DFT results

Formula, Space group, Case, Functional, Bulk modulus [GPa], experiment
KF, Fm-3m, -, r2SCANh, 36, bulk modulus = 30.5 GPa
half-Heusler ErPdSb, -, -, optB86b-vdW, 99, -
Pt, -, -, rVV10, 228, bulk modulus = 280 GPa
rutile MnF2, P42/mnm, -, "PET-OMat, Reuss's bound at 300 K, on a structure that the potential relaxed and DFT didn't", 78, bulk modulus = 86 GPa
hexagonal Be, No. 194, at the r2SCAN geometry, RPA, 123, bulk modulus = 115 GPa (hcp)
cubic TlCl, No. 221, -, B3LYP, 20, "bulk modulus = 23.6 GPa (cubic, single crystal, 293 K, from single-crystal elastic constants)"
Sr, Fm-3m, -, vdW-DF3-opt2, 13, bulk modulus = 12 GPa (fcc)
hcp Cd, -, -, rev-vdW-DF2, 48, bulk modulus = 45 GPa